DFT results

formula & method & mean atomic volume [Å3/atom] \\
\hline
B3 beryllium telluride & SCAN & 22.4 \\